Q: What does PET-MAD-S 1.6+D3(BJ) (machine-learned potential) give for AlNaP2S6 in C2?
A: The cell volume per atom is 20.6 Å³/atom.

Q: What does PBEsol give for PbZnSeTe in Cc?
A: The cell volume per atom is 28.4 Å³/atom.